r²SCAN+U predicts that VTiO₄ (No. 65) has a net magnetization of 0.0 μB/atom.
DFT (r2SCAN) gives RuFe₃Ba₂Ge₄ (No. 5) a volume of 22 Å^3/atom.
HSE06 fit to orders, Monte Carlo predicts that Cr₂Se₂S (No. 60) (transition: Curie) has a Curie temperature from HSE06 energy mapping of 355 K.
DFT (r2SCAN) predicts that the K₅RbSi₆B₁₈(11-20) surface (No. 156) has a surface energy γ of 1.8 J/m2.
SCAN predicts that K₃BAs₂ (No. 136) has a volume of 34 Å^3/atom.
PBEsol+DMFT at 600 K with a fixed double counting, paramagnetic gives Fe₂ThB₂ (No. 180) a gap in the paramagnetic DMFT spectral function of 0.0 eV, a m*/m_band (DMFT) of 1.30, a Sommerfeld parameter γ per f.u. in dynamical mean-field theory (DMFT) of 8.0 mJ/(mol K²), a largest instantaneous local magnetic moment along one axis from DMFT of 1.72 μ_B and a largest screened local moment along one axis from paramagnetic DMFT of 0.22 μ_B.
hybrid DFT (HSE06) gives Mg3Rh2H12 (R3) a computed E_g (direct) of 4.00 eV.
DFT (r2SCAN) gives Ga₃La₅Ba (No. 62) a volume of 33 Å^3/atom.